Calculations on the α-Hf (10-10) surface (t_film = 5.5 Å) with DFT-r2SCAN yield an E_surf of 2.10 J m-2.

With RPBE, we obtain for monoclinic Al2PAs (Pm, No. 6) a directional harmonic mean hole mass ⟨1/m_h*⟩⁻¹ of 0.296 m_e.

With DFT-PBEsol, we obtain for an isolated sheet of trigonal VS2 (P-3m1, No. 164) (1L) an electronic density of states near the Fermi level (within about 0.2 eV) of 0.784 states/eV per atom.

With DFT-PBEsol, we obtain for the neutral boron vacancy (V_B) in hexagonal HfTiB4 (P6/mmm, No. 191) (24-atom supercell, elemental reference states) an E_f of 3.74 eV.